RbVO3 [Pbcm], holes; HSE06 with spin–orbit coupling (remark: The holes are so heavy that they may hop rather than move in bands, which the calculation assumes); Seebeck coefficient S at room temperature and doping concentration 1e+18 cm⁻³: 791 μV/K; Seebeck coefficient S at room temperature and doping concentration 1e+19 cm⁻³: 593 μV/K; Seebeck coefficient S at room temperature and doping concentration 1e+20 cm⁻³: 396 μV/K; Seebeck coefficient S at room temperature and doping concentration 1e+21 cm⁻³: 205 μV/K
Sn5Se7 [C2/m, no. 12], n-type carriers; r2SCAN with spin–orbit coupling (remark: The undoped crystal's own electrons and holes change the coefficient by 10 μV/K or more up to 10²¹ per cm³ at 300 K, up to 10²¹ at 600 K and up to 10²¹ at 900 K, and the second set's often at heavier doping and lower temperature too. Those values, of which some even have their sign reversed, hang on the overlap, and on giving electrons and holes the same relaxation time. r2SCAN can close a real gap. HSE06 gives these bands no gap); Seebeck coefficient S at room temperature and doping concentration 1e+19 cm⁻³: -6 μV/K
SbTe [P-3m1, no. 164], hole-type charge carriers; HSE06 with spin–orbit coupling; Seebeck coefficient S at room temperature and doping concentration 1e+21 cm⁻³: 5 μV/K
beta-GaS [P63/mmc], holes; HSE06 with spin–orbit coupling; Seebeck coefficient S at room temperature and doping concentration 1e+21 cm⁻³: 30 μV/K
BaCl2·H2O [Pnma, no. 62], n-type carriers; HSE06 with spin–orbit coupling; Seebeck coefficient S at room temperature and doping concentration 1e+18 cm⁻³: -381 μV/K; Seebeck coefficient S at room temperature and doping concentration 1e+19 cm⁻³: -193 μV/K; Seebeck coefficient S at room temperature and doping concentration 1e+20 cm⁻³: -62 μV/K; Seebeck coefficient S at room temperature and doping concentration 1e+21 cm⁻³: -20 μV/K
cadmium(II) oxide (CdO) [P63mc, no. 186], hole-type charge carriers; HSE06 with spin–orbit coupling; Seebeck coefficient S at room temperature and doping concentration 1e+18 cm⁻³: 629 μV/K; Seebeck coefficient S at room temperature and doping concentration 1e+19 cm⁻³: 432 μV/K; Seebeck coefficient S at room temperature and doping concentration 1e+20 cm⁻³: 244 μV/K; Seebeck coefficient S at room temperature and doping concentration 1e+21 cm⁻³: 93 μV/K
K2Mg5Sn3 [I4/mmm], electrons; r2SCAN with spin–orbit coupling (remark: The undoped crystal's own electrons and holes change the coefficient by 10 μV/K or more up to 10²⁰ per cm³ at 300 K, up to 10²¹ at 600 K and up to 10²¹ at 900 K, and the second set's often at heavier doping and lower temperature too. Those values hang on the overlap, and on giving electrons and holes the same relaxation time. r2SCAN can close a real gap. HSE06 gives these bands no gap); Seebeck coefficient S at room temperature and doping concentration 1e+18 cm⁻³: 0 μV/K
CdMg4Se5 [P3m1, no. 156], hole-type charge carriers; HSE06 with spin–orbit coupling; Seebeck coefficient S at room temperature and doping concentration 1e+18 cm⁻³: 382 μV/K; Seebeck coefficient S at room temperature and doping concentration 1e+19 cm⁻³: 189 μV/K; Seebeck coefficient S at room temperature and doping concentration 1e+20 cm⁻³: 76 μV/K; Seebeck coefficient S at room temperature and doping concentration 1e+21 cm⁻³: 26 μV/K
MgP4O11 [P21/c], electrons; r2SCAN with spin–orbit coupling; Seebeck coefficient S at room temperature and doping concentration 1e+18 cm⁻³: -420 μV/K; Seebeck coefficient S at room temperature and doping concentration 1e+19 cm⁻³: -228 μV/K; Seebeck coefficient S at room temperature and doping concentration 1e+20 cm⁻³: -76 μV/K
hafnium silicon telluride (HfSiTe) [P4/nmm, no. 129], n-type carriers; r2SCAN with spin–orbit coupling (remark: The undoped crystal's own electrons and holes change the coefficient by 10 μV/K or more up to 10²¹ per cm³ at 300 K, up to 10²¹ at 600 K and up to 10²¹ at 900 K, and the second set's often at heavier doping and lower temperature too. Those values hang on the overlap, and on giving electrons and holes the same relaxation time. r2SCAN can close a real gap. HSE06 gives these bands no gap); Seebeck coefficient S at room temperature and doping concentration 1e+20 cm⁻³: -1 μV/K
SrSb2F12 [P-1, no. 2], n-type carriers; HSE06 with spin–orbit coupling; Seebeck coefficient S at room temperature and doping concentration 1e+21 cm⁻³: -24 μV/K
Sr5Nb4O15 [P-3c1], electrons; r2SCAN with spin–orbit coupling; Seebeck coefficient S at room temperature and doping concentration 1e+18 cm⁻³: -584 μV/K; Seebeck coefficient S at room temperature and doping concentration 1e+19 cm⁻³: -388 μV/K; Seebeck coefficient S at room temperature and doping concentration 1e+20 cm⁻³: -217 μV/K; Seebeck coefficient S at room temperature and doping concentration 1e+21 cm⁻³: -133 μV/K
CsLaZnTe3 [Cmcm], electrons; HSE06 with spin–orbit coupling; Seebeck coefficient S at room temperature and doping concentration 1e+21 cm⁻³: -30 μV/K
Ba2ZnAsN [P21/m], holes; r2SCAN with spin–orbit coupling (remark: The undoped crystal's own electrons and holes change the coefficient by 10 μV/K or more up to 10¹⁸ per cm³ at 900 K, and the second set's often at heavier doping and lower temperature too. Those values hang on the gap, and on giving electrons and holes the same relaxation time. r2SCAN usually makes a gap too narrow. HSE06 gives these bands a gap of 1.31 eV); Seebeck coefficient S at room temperature and doping concentration 1e+21 cm⁻³: 10 μV/K
BaF4 [P21/m, no. 11], hole-type charge carriers; HSE06 with spin–orbit coupling; Seebeck coefficient S at room temperature and doping concentration 1e+18 cm⁻³: 778 μV/K; Seebeck coefficient S at room temperature and doping concentration 1e+19 cm⁻³: 580 μV/K; Seebeck coefficient S at room temperature and doping concentration 1e+20 cm⁻³: 382 μV/K; Seebeck coefficient S at room temperature and doping concentration 1e+21 cm⁻³: 184 μV/K
Zn4P6N12Te [I-43m, no. 217], hole-type charge carriers; HSE06 with spin–orbit coupling; Seebeck coefficient S at room temperature and doping concentration 1e+18 cm⁻³: 753 μV/K; Seebeck coefficient S at room temperature and doping concentration 1e+19 cm⁻³: 555 μV/K; Seebeck coefficient S at room temperature and doping concentration 1e+20 cm⁻³: 357 μV/K; Seebeck coefficient S at room temperature and doping concentration 1e+21 cm⁻³: 162 μV/K
trigonal GST-225, hole-type charge carriers; r2SCAN with spin–orbit coupling (remark: The undoped crystal's own electrons and holes change the coefficient by 10 μV/K or more up to 10¹⁹ per cm³ at 300 K, up to 10²⁰ at 600 K and up to 10²⁰ at 900 K, and the second set's often at heavier doping and lower temperature too. Those values, of which some even have their sign reversed, hang on the gap, and on giving electrons and holes the same relaxation time. r2SCAN usually makes a gap too narrow); Seebeck coefficient S at room temperature and doping concentration 1e+21 cm⁻³: 13 μV/K
silicon carbide (SiC) [P63mc, no. 186], n-type carriers; r2SCAN with spin–orbit coupling; Seebeck coefficient S at room temperature and doping concentration 1e+18 cm⁻³: -490 μV/K; Seebeck coefficient S at room temperature and doping concentration 1e+19 cm⁻³: -295 μV/K; Seebeck coefficient S at room temperature and doping concentration 1e+20 cm⁻³: -122 μV/K; Seebeck coefficient S at room temperature and doping concentration 1e+21 cm⁻³: -32 μV/K
spinel zinc aluminum selenide, n-type carriers; HSE06 with spin–orbit coupling; Seebeck coefficient S at room temperature and doping concentration 1e+18 cm⁻³: -416 μV/K; Seebeck coefficient S at room temperature and doping concentration 1e+19 cm⁻³: -238 μV/K; Seebeck coefficient S at room temperature and doping concentration 1e+20 cm⁻³: -112 μV/K; Seebeck coefficient S at room temperature and doping concentration 1e+21 cm⁻³: -29 μV/K
zinc(II) sulfide (ZnS) [P3m1, no. 156], hole-type charge carriers; HSE06 with spin–orbit coupling; Seebeck coefficient S at room temperature and doping concentration 1e+18 cm⁻³: 547 μV/K; Seebeck coefficient S at room temperature and doping concentration 1e+19 cm⁻³: 352 μV/K; Seebeck coefficient S at room temperature and doping concentration 1e+20 cm⁻³: 178 μV/K
Ir4Si5 [P21/m, no. 11], n-type carriers; HSE06 with spin–orbit coupling; Seebeck coefficient S at room temperature and doping concentration 1e+18 cm⁻³: -1 μV/K; Seebeck coefficient S at room temperature and doping concentration 1e+19 cm⁻³: -1 μV/K; Seebeck coefficient S at room temperature and doping concentration 1e+20 cm⁻³: -1 μV/K
tungsten digermanide (WGe2) [Pnma, no. 62], n-type carriers; r2SCAN with spin–orbit coupling (remark: The undoped crystal's own electrons and holes change the coefficient by 10 μV/K or more up to 10²⁰ per cm³ at 300 K, up to 10²¹ at 600 K and up to 10²¹ at 900 K, and the second set's often at heavier doping and lower temperature too. Those values, of which some even have their sign reversed, hang on the overlap, and on giving electrons and holes the same relaxation time. HSE06 gives these bands no gap); Seebeck coefficient S at room temperature and doping concentration 1e+18 cm⁻³: 7 μV/K; Seebeck coefficient S at room temperature and doping concentration 1e+19 cm⁻³: 7 μV/K; Seebeck coefficient S at room temperature and doping concentration 1e+20 cm⁻³: 5 μV/K
AuSb2S2 [P21/m], holes; r2SCAN with spin–orbit coupling (remark: The undoped crystal's own electrons and holes change the coefficient by 10 μV/K or more up to 10²¹ per cm³ at 300 K, up to 10²¹ at 600 K and up to 10²¹ at 900 K, and the second set's often at heavier doping and lower temperature too. Those values hang on the overlap, and on giving electrons and holes the same relaxation time. r2SCAN can close a real gap. HSE06 gives these bands no gap); Seebeck coefficient S at room temperature and doping concentration 1e+18 cm⁻³: 2 μV/K; Seebeck coefficient S at room temperature and doping concentration 1e+19 cm⁻³: 2 μV/K; Seebeck coefficient S at room temperature and doping concentration 1e+20 cm⁻³: 2 μV/K
GaHg2CuTe4 [I-42m, no. 121], hole-type charge carriers; HSE06 with spin–orbit coupling; Seebeck coefficient S at room temperature and doping concentration 1e+18 cm⁻³: 331 μV/K; Seebeck coefficient S at room temperature and doping concentration 1e+19 cm⁻³: 186 μV/K; Seebeck coefficient S at room temperature and doping concentration 1e+20 cm⁻³: 91 μV/K; Seebeck coefficient S at room temperature and doping concentration 1e+21 cm⁻³: 25 μV/K
Bi2Ca2Se5 [P-3m1, no. 164], hole-type charge carriers; HSE06 with spin–orbit coupling; Seebeck coefficient S at room temperature and doping concentration 1e+21 cm⁻³: 28 μV/K
SrCuSbTe3 [P21/m], electrons; r2SCAN with spin–orbit coupling (remark: The undoped crystal's own electrons and holes change the coefficient by 10 μV/K or more up to 10¹⁸ per cm³ at 600 K and up to 10¹⁹ at 900 K, and the second set's often at heavier doping and lower temperature too. Those values hang on the gap, and on giving electrons and holes the same relaxation time. r2SCAN usually makes a gap too narrow. HSE06 gives these bands a gap of 0.89 eV); Seebeck coefficient S at room temperature and doping concentration 1e+21 cm⁻³: -30 μV/K
hexaindium heptasulfide (In6S7) [P21/m, no. 11], hole-type charge carriers; r2SCAN with spin–orbit coupling (remark: The undoped crystal's own electrons and holes change the coefficient by 10 μV/K or more up to 10¹⁸ per cm³ at 600 K and up to 10¹⁹ at 900 K, and the second set's often at heavier doping and lower temperature too. Those values, of which some even have their sign reversed, hang on the gap, and on giving electrons and holes the same relaxation time. r2SCAN usually makes a gap too narrow. HSE06 gives these bands a gap of 0.81 eV); Seebeck coefficient S at room temperature and doping concentration 1e+21 cm⁻³: 17 μV/K
AsTeSe3 [P21/m], holes; r2SCAN with spin–orbit coupling (remark: The undoped crystal's own electrons and holes change the coefficient by 10 μV/K or more up to 10²¹ per cm³ at 300 K, up to 10²¹ at 600 K and up to 10²¹ at 900 K, and the second set's often at heavier doping and lower temperature too. Those values hang on the overlap, and on giving electrons and holes the same relaxation time. r2SCAN can close a real gap. HSE06 gives these bands no gap); Seebeck coefficient S at room temperature and doping concentration 1e+18 cm⁻³: 2 μV/K; Seebeck coefficient S at room temperature and doping concentration 1e+19 cm⁻³: 2 μV/K
anti-PbCl2-type caesium sulphide, n-type carriers; HSE06 with spin–orbit coupling; Seebeck coefficient S at room temperature and doping concentration 1e+18 cm⁻³: -346 μV/K; Seebeck coefficient S at room temperature and doping concentration 1e+19 cm⁻³: -162 μV/K; Seebeck coefficient S at room temperature and doping concentration 1e+20 cm⁻³: -47 μV/K
Mg2Ba2As3 [C2/m, no. 12], hole-type charge carriers; r2SCAN with spin–orbit coupling (remark: The undoped crystal's own electrons and holes change the coefficient by 10 μV/K or more up to 10¹⁸ per cm³ at 600 K and up to 10¹⁹ at 900 K, and the second set's often at heavier doping and lower temperature too. Those values hang on the gap, and on giving electrons and holes the same relaxation time. r2SCAN usually makes a gap too narrow); Seebeck coefficient S at room temperature and doping concentration 1e+21 cm⁻³: 2 μV/K
Ba3Ge2N2 [P21/m, no. 11], n-type carriers; HSE06 with spin–orbit coupling; Seebeck coefficient S at room temperature and doping concentration 1e+18 cm⁻³: -5 μV/K; Seebeck coefficient S at room temperature and doping concentration 1e+19 cm⁻³: -5 μV/K; Seebeck coefficient S at room temperature and doping concentration 1e+20 cm⁻³: -5 μV/K
Ca2Ba3Si2N6 [C2/c, no. 15], hole-type charge carriers; r2SCAN with spin–orbit coupling; Seebeck coefficient S at room temperature and doping concentration 1e+21 cm⁻³: 67 μV/K